Simulation summary

Task: estimate the r2SCAN on r2SCAN+rVV10 geometries result for a free-standing (010) film of 4 cation layers cut from polar orthorhombic (Pca21) HfO2 (polar axis c, bare) (remark: not checked against measurements).
Answer: parent bulk phase energy with the monoclinic (P21/c) bulk set to zero 61.7 meV per cation

Task: estimate the r2SCAN+rVV10 result for a free-standing (112) film of 8 cation layers cut from tetragonal (P42/nmc) ZrO2 (indexed on a 3.6 × 3.6 × 5.2 Å cell, with 3 HCl taken up on each face per 37 Å² cell) (remark: not checked against measurements).
Answer: parent bulk phase energy with the monoclinic (P21/c) bulk set to zero 60.9 meV per cation

Q: What does LDA on r2SCAN+rVV10 geometries give for a freestanding Hf0.5Zr0.5O2 membrane with (101) faces and 4 cation layers, derived from the polar oIII polymorph (Pca2_1) (c-axis polarization, alternating hafnium and zirconium planes, uncovered surfaces) (remark: not checked against measurements)?
A: The parent bulk phase energy with the monoclinic (P21/c) bulk set to zero is 43.3 meV per cation and the vacuum level step across the film (positive-polarization side minus negative-polarization side) is -0.87 eV.